Computed values

At the GGA-PBEsol level, a neutral Ga(i) center in monoclinic Ga2AlPAs2 [Pm] (supercell of 24 atoms) shows a max. displacement of host atoms of 0.173 angstrom.